Simulation summary

formula	symmetry	case	method	remark	result
amorphous In-Ga-Zn oxide (In:Ga:Zn = 4:1:1)	-	O atom (bonded to 2 In and 1 Ga; 2.70 Å from the defect) at interstitial H (charge -1; as H on metal; nearest metals In at 1.8 Å, In at 2.0 Å, In at 2.4 Å, In at 3.2 Å and In at 3.6 Å)	HSE06 on r²SCAN geometries	such values missed their lab check; a learned potential made the glass; the structure isn't a minimum in HSE06; usually not the lowest form at this charge; includes a lasting rearrangement of the glass	quadrupole coupling C_Q of ¹⁷O 6.03 MHz
GaInO4Zn	#10	missing Ga atom, cation-ordered structure, total magnetic moment 1 μB for q = -2 and 0 μB for q = -3	r2SCAN	one charge is never the lowest (negative U); the same atoms are lower as another defect; less sure for a partly filled level; such values missed their lab check	relaxation energy (charge -2, from the geometry of charge -3) 0.38 eV; Huang Rhys factor (charge -2, from the geometry of charge -3) 8.2; effective phonon energy (charge -2, along the -2/-3 configuration coordinate) 27 meV; relaxation energy (charge -3, from the geometry of charge -2) 0.42 eV; Huang Rhys factor (charge -3, from the geometry of charge -2) 8.9; effective phonon energy (charge -3, along the -2/-3 configuration coordinate) 31 meV